Calculations on Si–N scission by H2O (aq, H3PO4-assisted) at corner SiF-NH of cage Si4(NH)6 (Si3N4 cluster model, H at other corners) (extra explicit waters: 3, etchant: 1 M, mechanism: associative) with PBE0-D3(BJ)/SMD//B3LYP-D4 (remark: this method missed its lab check) yield a ΔG of the second intermediate vs. separated reactants (adduct, 25 °C) of -28.2 kJ mol⁻¹.

Calculations on Ti–O bond cleavage in TiF3-OTi(OH)3 (a cluster model of TiO2) by HCl in aqueous solution (explicit solvation by 3 extra waters, 1 molar etchant in preassociated form, bond from metal to entering group formed first) with r²SCAN-D4/SMD//B3LYP-D4 (remark: this method missed its lab check; a structure keeps a stray imaginary mode; includes the metal's uptake of water; the metal may hold too few waters; forms with a further bridge, which can be much lower, were left out) yield a Gibbs energy of the 2nd intermediate with respect to the infinitely separated reactants at 25 °C (bond retained, new group other than water coordinated to the metal) of -21.0 kJ mol⁻¹.

Calculations on cleavage of the Si–As bond between Si(OH)3 and AsH2 by HF2⁻ (aq), cluster model of arsenic-doped Si (extra explicit waters: 3, etchant: 1 M, mechanism: associative) with ωB97M-V/SMD//B3LYP-D4 (remark: this method missed its lab check) yield a ΔG of the second intermediate vs. separated reactants (bond broken, new group bound to the center, 25 °C) of 8.9 kJ mol⁻¹ and a free energy of the H-transfer transition state TS3 relative to the isolated reactants at 25 °C of 13.4 kJ mol⁻¹.

Calculations on Si-O bond breaking by acid hydrolysis (H3O⁺, aqueous) in the SiF3-OSiH3 cluster model of SiO2 (+1 explicit H2O, [etchant] = 1 M, associative route) with ωB97M-V/SMD//B3LYP-D4 (remark: this method missed its lab check; a structure keeps a stray imaginary mode; with so few waters the separated reactants lie too high, so the etchant seems too reactive) yield a ΔG of the second intermediate vs. separated reactants (adduct, 25 °C) of 77.1 kJ mol⁻¹.